crystal & case & functional & interatomic distance between the newly bonded Ge and O atoms in the product [angstrom] & interatomic distance between the newly bonded Ge and H atoms in the product [angstrom] \\
\hline
Ge(100)-2×1 with the dangling bond of every dimer atom saturated by one H & etch step (*Ge)2(*GeH)Ge(OH) + H2O(g) → (*Ge)2Ge(OH)2 + *GeH2 (H2O breaking the Ge-Ge dimer bond), 1.28 nm² cell & r2SCAN+rVV10 & 1.80 & 1.53 \\